DFT results

formula & space group & case & experiment & method & remark & result \\
\hline
Fe$_6$TiSi$_6$ & P6/mmm & - & - & PBE & - & volume 12.1 Å³/atom \\
TiAl2 & Cmmm & +1.8% shear strain between [010] and [100] & - & EAM (force field) & - & energy relative to the unstrained cell 1.360 meV/atom; shear stress 1.456 GPa \\
GaSc$_2$N$_3$ & P3m1 & in the unit cell of In$_2$GaN$_3$ & - & HSEsol & - & calculated band gap 3.11 eV \\
TiO$_2$ (titanium dioxide) & P3$_1$21 & +1% strain along [0001], no Poisson relaxation & unstrained TiO2 (anatase, I41/amd): electron mass 1 m_e (single crystal) & rSCAN & doubtful & mean electron mass 1.22 m_e \\
Al$_4$NiPt$_2$Co & Amm2 & - & - & PBEsol & - & lattice constant a 4.267 Å; lattice constant b 5.614 Å; lattice constant c 8.697 Å; density 9.815 g/cm³; mean distance to the nearest neighbour 2.510 Å; shortest distance from Al to its first shell of neighbours 2.494 Å \\
HfTi3Si8 & Imm2 & +1.5% shear strain between [001] and [010] & - & PBE & - & density of states within about 0.4 eV of the Fermi level 0.291 states/eV per atom; energy relative to the unstrained cell 1.234 meV/atom; shear stress 1.751 GPa \\
ReVSe$_2$S$_2$ & - & free-standing 2D crystal, +1% in-plane uniaxial strain perpendicular to the shortest lattice vector, other dimensions fixed & - & PBEsol & doubtful & ionization energy 5.40 eV \\
VCuI2F & C2/m & - & - & LDA & - & net moment 0.00 μB/atom \\
TaVO4 & Pmmm & - & - & PBEsol & - & net moment 0.28 μB/atom \\
Mg3CdZn4O8 & Pm & at 3 GPa & - & PBE & - & longest distance from O to its first shell of neighbours 2.242 Å; change in volume -2.388 % \\
ordered In$_{0.5}$Ga$_{0.5}$N & P3m1 & (0001) biaxial strain, ε = +1% & - & SevenNet-l3i5 (machine-learned potential) & - & energy relative to the unstrained cell 2.409 meV/atom; mean in-plane stress, positive in tension 2.736 GPa \\
Bi$_3$Eu & P4/mmm & (001) biaxial strain, ε = -0.75% & - & r2SCAN & - & net moment 0.00 μB/atom \\